First-principles data

Within DFT-PBEsol, B1 BaTe (-1% (110) biaxial strain) is found to have a density of 5.310 g/cm³, a mean distance to the nearest neighbour of 3.440 Å, a shortest distance from Te to its first shell of neighbours of 3.440 Å, a longest distance from Te to its first shell of neighbours of 3.471 Å and a strain normal to the (110) plane of 0.770 %. In experiments on unstrained BaTe (Fm-3m), the density is 5.13 g/cm³ (298 K).
B2AsSb (R3m, No. 160) (under uniaxial strain of +3% in the [0001] direction) was studied in PBE+D3, where its hole mass (harmonic mean over directions) equals 0.232 m_e.